Within r²SCAN+rVV10, monoclinic MgIn2S4 (C2/m, #12) is found to have a formation energy of -1.01 eV per atom.
Within r²SCAN, monoclinic ZnMo2O7 (P2_1, #4) is found to have a shear modulus of 15 GPa and a Young's modulus of 33 GPa.